zinc blende ZnO with Be on 4.17% of the cation sites (stress-free, one quasi-random Zn46Be2O48 cell) was studied in r2SCAN+rVV10 (remark: not checked against measurements), where its energy relative to the wurtzite phase equals 15.6 meV per formula unit.
rock-salt AlN co-doped with 8.33 at.% Zn and 4.17 at.% V (cation basis) (stress-free, one quasi-random Al42Zn4V2N48 cell) was studied in DFT (PBEsol) (remark: the same calculation in r2SCAN+rVV10 missed its lab check), where its energy relative to the wurtzite phase equals 259.8 meV per formula unit.
Within HSE06 on r2SCAN+rVV10 geometries, layered hexagonal (held flat) Al0.67Sc0.33N with Y on 8.33% of the cation sites (stress-free, one quasi-random Al28Sc16Y4N48 cell) (remark: not checked against measurements) is found to have an energy relative to the wurtzite phase of 86.4 meV per formula unit.
50 cation% Sc-doped layered hexagonal AlN (buckling suppressed, dopants filling complete columns parallel to c) (stress-free, Al24Sc24N48 cell) was studied in DFT (PBEsol) (remark: not checked against measurements), where its energy relative to the wurtzite phase equals 12.3 meV per formula unit.